DFT-r2SCAN gives ScAg5 (P-62m) a bulk modulus of 99 GPa.
DFT-r2SCAN gives LaCu2O4 (I41/a) a bulk modulus of 158 GPa.
DFT-r2SCAN predicts that SrMg2Ag2 (I4/mmm) has a bulk modulus of 43 GPa.
r2SCAN+rVV10 predicts that Cs2Te (No. 62) has a bulk modulus of 9 GPa.